Simulation summary

a single Ta adatom on monolayer MoTe2; r2SCAN+rVV10 (remark: the program warned about an electronic state); d_min(adatom–Te) at the saddle point of the lowest-energy hopping path: 2.67 Å; height h at the TS of the most favorable hop, above the top atom of the clean surface: 1.85 Å; atoms-in-molecules (AIM) charge at the saddle point of the minimum-barrier hop: 0.53 e; Hirshfeld spin moment (absolute value) of the diffusing adatom at the top of the lowest hopping barrier: 3.30 Bohr magnetons